DFT results

At the scalar-relativistic CCSD(T) level, an isolated Cl⁰–W⁰ atom pair (lowest-energy electronic solution found, vs. two non-interacting atoms) (remark: not checked against measurements; lacks spin-orbit coupling, which matters here) shows an energy relative to the separated atoms at R = 1.6 Å of 5.635 eV, an energy relative to the separated atoms at R = 1.8 Å of -0.716 eV and an energy relative to the separated atoms at R = 2 Å of -3.246 eV.